| formula | case | method | remark | oxygen-17 quadrupolar coupling C_Q [MHz] |
|---|---|---|---|---|
| InGaZnO4 (amorphous) | O atom (bonded to 2 Ga and 1 Zn at 1.83 to 1.95 Å), melt-quench model no. 1, without defects | LAK on r²SCAN geometries | such values missed their lab check; a learned potential made the glass | 4.68 |